TaFe2Pt (I-4m2) by HSE06 (remark: doubtful: it includes the strain energy of another functional's geometry) => formation energy -0.29 eV/atom